First-principles data

crystal & symmetry & case & method & result \\
\hline
LaSc & P4/mmm & +1% biaxial strain in the (001) plane & LDA & mean atomic volume 28 Å^3/atom \\
WGe & P-6m2 & - & rSCAN & density of states N(E) averaged over approximately E$_F$ ± 0.2 eV 0.279 states/eV per atom; average electron speed at the Fermi level 5.078 10⁵ m/s \\